DFT results

TaVO4 [P21/c] was studied in r2SCAN+U, where its one-dimensional r.m.s. amplitude of vibration of tantalum atoms at 298 K equals 0.060 Å, its one-dimensional r.m.s. amplitude of vibration of vanadium atoms at 298 K equals 0.061 Å and its one-dimensional r.m.s. amplitude of vibration of oxygen atoms at 298 K equals 0.072 Å.